First-principles data

Ta6MoC7 (C2/m), Sc substituting for Ta (site 1 of 3), 1 in 18 by r2SCAN meta-GGA -> unit-cell parameter a 10.45 Å, lattice parameter b 3.145 Å, lattice constant c 9.454 Å, average bond length at the dopant site (6 nearest neighbors) 2.258 Å, change in average atomic volume 0.273 %
C40 chromium disilicide, Br-on-Si substitution (Br_Si), substitution level 1/18 by r2SCAN meta-GGA (remark: doubtful) -> unit-cell parameter a 4.411 Å, lattice constant c 6.408 Å, average bond length at the dopant site (10 nearest neighbors) 2.606 Å, change in average atomic volume 3.631 %